Simulation summary

Crystal  Symmetry  Method  Result
hexagonal ScMg2Ir2Ga3  P-6m2  DFT (PBE)  mass density 8.11 g cm⁻³; signed distance to the hull of all other phases (positive above) 9 meV atom⁻¹; cohesive energy (E_coh) 4.24 eV per atom; N(EF) 0.42 per eV per atom
cubic ZnIr2Te4  Fd-3m  DFT (r2SCAN)  mass density 8.96 g cm⁻³; signed distance to the hull of all other phases (positive above) 33 meV atom⁻¹; cohesive energy (E_coh) 3.89 eV per atom